Compound & Space group & Case & Functional & ε$_{inf}$ specified in the AMSET settings \\
\hline
Na$_3$HTe & P6$_3$/mmc & - & perturbation theory (r2SCAN) & 4.3 \\
Mo$_3$Sb$_5$Te$_2$ & I4/mmm & temperature: 600, bands: hse06, carriers: holes, doping: 19 & perturbation theory (r2SCAN) & 23.7 \\
Ga4SnSb2Se & I-42m & - & perturbation theory (r2SCAN) & 15.4 \\
Th$_3$As$_4$ & I$\bar{4}$3d & temperature: 600, bands: hse06, carriers: holes, doping: 19 & perturbation theory (r2SCAN) & 19.8 \\